Computed values

compound, case, theory, remark, stable charge across the gap of amorphous HfO2 [e]
an O vacancy with added 2 F near the interface of amorphous HfO2 on amorphous SiO2, 5.5 Å into the amorphous SiO2 from interface 1, DFT-HSE06, one site in one model; shallow levels aren't counted, 0.00